{"compound": "MgIn3", "space_group": "I4/mmm, #139", "system": "on the lattice of TiIn3", "method": "HISS", "remark": "without LO-TO splitting", "highest phonon wavenumber at q = 0 (without LO–TO splitting) [cm^-1]": 242}
{"compound": "BaNi3Ag2", "space_group": "P6/mmm", "system": "on the lattice of BaPt3Ag2", "method": "r2SCAN", "minimum optical phonon frequency ω_min at the Γ point (imaginary modes negative) [cm^-1]": 11.70}
{"compound": "SiSnO4", "space_group": "P21/c", "method": "r2SCAN", "calculated density [g/cm³]": 5.977, "mean nearest-neighbour (NN) spacing [Å]": 1.816, "length of lattice vector a [Å]": 5.264, "lattice constant b [Å]": 4.535, "c-axis length [Å]": 5.279, "conventional unit cell angle β [degrees]": 111.7}
{"compound": "Te", "space_group": "P3121", "system": "+1% uniaxial strain along [0001]", "method": "HSE06", "length of lattice vector a [Å]": 4.634, "c-axis length [Å]": 5.863, "calculated density [g/cm³]": 5.829, "mean nearest-neighbour (NN) spacing [Å]": 2.800, "minimum first-shell coordination distance d_min of Te [Å]": 2.800, "distance from Te to its farthest first-shell neighbor [Å]": 2.800, "lab value": "unstrained Te (hexagonal-rhombohedral, metallic, P3121): density 6.24 g/cm³; unstrained Te (trigonal (A8), P3121): a = 4.457, c = 5.927 Å"}